Mg2SnPBr3 (space group P4/mmm) was studied in MACE-MPA-0 (machine-learned potential), where its heat of formation equals -0.9 eV/atom.